[HSE06 hybrid DFT] indium gallium zinc oxide (space group R3m, rhombohedral), Mn_Ga center (remark: this charge state isn't settled): distance from the Mn atom to its nearest neighbour, O (charge +4) = 1.72 Å, displacement of the Mn atom from the lattice site (charge +4) = 0.01 Å, distance from the Mn atom to its nearest neighbour, O (charge +1) = 1.81 Å, displacement of the Mn atom from the lattice site (charge +1) = 0.05 Å, distance from the Mn atom to its nearest neighbour, O (charge 0) = 1.90 Å, displacement of the Mn atom from the lattice site (charge 0) = 0.01 Å